DFT results

According to rev-vdW-DF2, (CH3)2NNH2 on Rh(111) at an initial Cp coverage of 1.9 nm⁻² (in-plane cell area 1.57 nm²) has a nearest-neighbour N_ads–Rh_surf distance of 2.22 Å, a d_C–N of the adsorbed species of 1.48 Å and a N–N bond distance in the adsorbate of 1.46 Å.